[LDA] tetragonal Sr₂Pd₄As₃Sb (#115): electronic density of states near the Fermi level (within about 0.2 eV) = 0.524 states/eV per atom
[v2-sregTM] orthorhombic AgCu₂ (#63): electronic density of states near the Fermi level (within about 0.2 eV) = 0.307 states/eV per atom
[r²SCAN] rhombohedral Mg₂Hg₂S₃Se (#166), lattice fixed to that of Mg₂Sn₂S₃Se: electronic density of states near the Fermi level (within about 0.2 eV) = 0.169 states/eV per atom
[r²SCAN] hexagonal CrO (chromium(II) oxide) (#189) (remark: not the ground state): electronic density of states near the Fermi level (within about 0.2 eV) = 0.557 states/eV per atom, degree of spin polarisation around E_F = 82.88 %, maximum site-projected spin moment = 3.331 Bohr magnetons
[PBEsol] Sr (Im-3m), +0.75% biaxial strain in the (111) plane: electronic density of states near the Fermi level (within about 0.2 eV) = 1.176 states/eV per atom, average electron speed at the Fermi level = 2.789 10⁵ m/s, strain energy = 0.061 meV atom⁻¹, mean in-plane stress σ_∥ (positive = tensile) = 0.261 GPa
[HISS] cubic HfMo₂ (#227): electronic density of states near the Fermi level (within about 0.2 eV) = 0.344 states/eV per atom
[r²SCAN] tetragonal AuLi₈ (#139), lattice fixed to that of AuAg₈: electronic density of states near the Fermi level (within about 0.2 eV) = 0.373 states/eV per atom
[HSE06] orthorhombic Sn₅C₄O (#71), under biaxial strain of +1.5% in the (001) plane: electronic density of states near the Fermi level (within about 0.2 eV) = 0.128 states/eV per atom, strain energy = 6.484 meV atom⁻¹, mean in-plane stress σ_∥ (positive = tensile) = 4.912 GPa
[vdW-DF-cx] WN (Pnma): electronic density of states near the Fermi level (within about 0.2 eV) = 0.418 states/eV per atom
[BEEF-vdW] MnPt4Cd3 (Pmmm): electronic density of states near the Fermi level (within about 0.2 eV) = 0.270 states/eV per atom, degree of spin polarisation around E_F = -13.13 %, maximum site-projected spin moment = 4.006 Bohr magnetons
[HSEsol+SOC] tetragonal Ba₂Pt₃CuSn₄ (#115): electronic density of states near the Fermi level (within about 0.2 eV) = 0.410 states/eV per atom
[r²SCAN] orthorhombic Ca₄Mn₃Zn (#25), under an applied pressure of 4.5 GPa: electronic density of states near the Fermi level (within about 0.2 eV) = 0.849 states/eV per atom, degree of spin polarisation around E_F = -34.16 %, maximum site-projected spin moment = 4.005 Bohr magnetons
[SCAN] tetragonal BaAu₃Ge (#107): electronic density of states near the Fermi level (within about 0.2 eV) = 0.439 states/eV per atom
[LDA] trigonal Ge₆SiC (#156), under biaxial strain of -3.6% in the (0001) plane: electronic density of states near the Fermi level (within about 0.2 eV) = 0.097 states/eV per atom
[rSCAN] rhombohedral Sc₂TlSe (#160): electronic density of states near the Fermi level (within about 0.2 eV) = 0.634 states/eV per atom, average electron speed at the Fermi level = 3.511 10⁵ m/s
[r²SCAN] MnP-type WP (Pnma), +3.6% shear strain between [001] and [100]: electronic density of states near the Fermi level (within about 0.2 eV) = 0.371 states/eV per atom, strain energy = 10.78 meV atom⁻¹, shear stress = 6.476 GPa
[LDA] cubic Rh₇Al (#225): electronic density of states near the Fermi level (within about 0.2 eV) = 0.956 states/eV per atom
[vdW-DF3-opt1] Nb2SiSe2 (R-3m): electronic density of states near the Fermi level (within about 0.2 eV) = 0.444 states/eV per atom
[MS-PBEl] tetragonal Ti₆CoPt (#139), under biaxial strain of -2% in the (001) plane (remark: doubtful: the average over energy may be far from the value at the Fermi level itself, and can even change the other way): electronic density of states near the Fermi level (within about 0.2 eV) = 1.181 states/eV per atom
[BEEF-vdW] trigonal Mo₃CrAl₂C₂ (#156): electronic density of states near the Fermi level (within about 0.2 eV) = 0.664 states/eV per atom
[r²SCAN] BaSrHg2Sb2 (P-3m1): electronic density of states near the Fermi level (within about 0.2 eV) = 0.337 states/eV per atom
[HSE06] La2Dy2Ge2O (I4/mmm): electronic density of states near the Fermi level (within about 0.2 eV) = 0.421 states/eV per atom, degree of spin polarisation around E_F = -21.91 %, maximum site-projected spin moment = 4.947 Bohr magnetons
[PBEsol] Nb2W5 (R-3m), -1% biaxial strain in the (11-20) plane: electronic density of states near the Fermi level (within about 0.2 eV) = 0.411 states/eV per atom, strain energy = 5.052 meV atom⁻¹, mean in-plane stress σ_∥ (positive = tensile) = -4.827 GPa
[HSE06] tetragonal LuGa₂Al₂ (#139): electronic density of states near the Fermi level (within about 0.2 eV) = 0.286 states/eV per atom